Calculated properties

## CrMnAsP (Pm), 1 + 1 superlattice
GGA-PBEsol results
mean distance from As to its 8 nearest neighbours: 2.485 Å
mean distance from P to its 8 nearest neighbours: 2.473 Å